Simulation summary

Experiment gives GaN (P63mc) an electron affinity of 4.1 eV (n-type). We ran GGA-PBEsol on the (11-20) surface of wurtzite GaN (space group P63mc) (8.0 Å film) and found that its E_vac − E_CBM is 4.17 eV.
In the lab, bulk N4Si3 (c (cubic), Fd-3m) shows a band gap of 4.8 eV. We ran PBE+D3 on the β-N4Si3(0001) surface (space group P63/m, no. 176) (film thickness 5.9 Å) and found that its calculated smallest direct gap is 2.191 eV.
We ran GGA-PBE on a (001) slab of SbY (about 9 Å thick, with lanthanum in place of the outermost yttrium) and found that its ⟨d_NN⟩ is 3.103 Å, its distance between the outermost atomic planes is 6.440 Å and its distance from a substituted site to the nearest host atom in the film is 3.103 Å.
We ran GGA-PBEsol on CoNi5Pt2 (space group Immm, no. 71) and found that its electronic density of states near the Fermi level (within about 0.4 eV) is 1.392 states/eV per atom, its spin polarization P close to the Fermi level is -59.91 %, its highest spin moment of any atom is 1.914 Bohr magnetons and its mixing enthalpy with respect to Cmmm PtNi3 and Cmmm PtCo3 is 5.215 meV atom⁻¹.
We ran GGA-PBE on MoO6W (space group P4mm, no. 99) (remark: doubtful) and found that its lattice parameter c is 4.106 Å.
When ClLuO (space group P4/nmm, no. 129) is calculated with GGA-PBE, the frequency of the highest optical mode at Γ in the computed cell is 637.5 cm⁻¹.
We ran r²SCAN on the NaSb(001) surface (space group P21/c, no. 14) (film thickness 11.0 Å) and found that its surface energy is 0.23 J/m2.
We ran GGA-PBEsol on a (0001) slab of Pb3Sn (about 11 Å thick, with copper in place of the outermost lead) and found that its calculated band gap is 0.00 eV.
When NbS2Se2Sn (space group P2/m, no. 10) is calculated with PBE+D3(BJ) (remark: doubtful: the cell's symmetry or starting geometry may have kept it from a lower structure), the ⟨d_NN⟩ is 2.535 Å.
When AlMn (space group P4/mmm, no. 123) is calculated with PET-OMat-S (machine-learned potential), the atomic volume is 13.3 Å³ per atom.
We ran HSE06@PBE on the GeN2OSi(100) surface (space group P21, no. 4) (film thickness 9.6 Å) and found that its E_vac − E_VBM is 7.73 eV.
We ran GGA-PBEsol on the point defect Hg_Al in AlInSb2 (space group R3m, no. 160) (site fraction 1/7) (remark: doubtful) and found that its substitution energy is 0.61 eV.
When a (100) slab of Co2Ru (film thickness ca. 9 Å, Miller–Bravais indices {10-12} in the hexagonal parent, Rh substitution at the outermost Co positions) is calculated with DFT-LDA, the electronic density of states near the Fermi level (within about 0.2 eV) is 1.502 states/eV per atom, the spin polarization P close to the Fermi level is -10.83 % and the highest spin moment of any atom is 1.349 Bohr magnetons.
When the BaSn(100) surface (space group Cmcm, no. 63) (film thickness 10.7 Å) is calculated with GGA-PBEsol, the vacuum work function is 2.83 eV.
We ran GGA-PBEsol on the HfO4Zr(010) surface (space group P21/m, no. 11) (film thickness 7.2 Å) and found that its E_vac − E_VBM is 6.04 eV.
We ran PET-MAD-S 1.6 (machine-learned potential) on AgI6Rb2Sb (space group P4/mmm, no. 123) and found that its incompressibility is 18 GPa.
When the point defect Ge_Si (8-fold site) in BaIn4Si3 (space group P4/mmm, no. 123) (dopant: Ge, 16.7%) is calculated with revPBE, the electronic density of states near the Fermi level (within about 0.4 eV) is 0.481 states/eV per atom.
We ran DFT-LDA on the As2Ga5P2Sb(010) surface (space group Cm, no. 8) (film thickness 8.0 Å) (remark: doubtful: it includes the strain energy of another functional's geometry) and found that its surface energy is 0.78 J/m2.
When a sheet of SnGeSb4Se8 (space group C2/m) (1 layer) is calculated with rVV10, the ⟨d_NN⟩ is 2.855 Å, the distance between the outermost atomic planes is 10.44 Å, the unit cell dimension a is 4.119 Å and the cell parameter along the b axis is 7.159 Å.
We ran HSE06@PBE on a 2D sheet of Ga2SSe (space group P3m1, no. 156) (layer count 1) (remark: doubtful) and found that its E_vac − E_CBM is 3.61 eV.
When the (001) surface of Te11Se (space group C2) (5.9 Å film) is calculated with GGA-PBEsol, the ⟨d_NN⟩ is 2.920 Å, the slab thickness between the outermost nuclei is 3.462 Å and the minimum nearest-neighbour distance is 2.854 Å.
When the neutral point defect V_Al (site 2 of 3) in Al5BN6 (space group R3, no. 146) (48-atom supercell) is calculated with GGA-PBEsol, the mean outward NN displacement Δr around the defect is 0.194 Å and the max. displacement of host atoms is 0.286 Å.
When the BaBiSr(100) surface (space group Imm2, no. 44) (film thickness 5.1 Å) is calculated with PBE+D3, the E_vac − E_VBM is 0.60 eV.
We ran SevenNet-l3i5 (machine-learned potential) on a sheet of Bi3SbTe4Se2 and found that its formation energy per atom is -0.25 eV/atom.